{"formula": "Cl at the coincidence interface of Ru(0001) with N-terminated wurtzite AlN(000-1)", "case": "one solute atom per 0.76 nm², matched at 4:3 surface cells, rotated by 30°, AlN strained by 0.5% and 0.5%", "xc": "r²SCAN", "remark": "not checked against measurements; an idealized interface, with no sites tried inside the AlN; includes a transfer of charge that parted faces wouldn't have", "free-surface segregation energy, solute on the AlN fracture surface, referenced to a substitutional site in bulk ruthenium (negative if bound) [eV]": -5.06}
{"formula": "Zn at the coincidence interface of Ru(0001) with N-terminated WC-type TaN(0001)", "case": "one solute atom per 1.01 nm², matched at 16:13 surface cells, rotated by 13.9°, TaN strained by 2.2% and 2.2%", "xc": "r²SCAN", "remark": "not checked against measurements; an idealized interface, with no sites tried inside the TaN; the fracture surfaces are metastable", "ΔE_seg (free surface) for a solute moving from a bulk Ru substitutional site onto the Ru fracture surface, negative if bound [eV]": -1.26}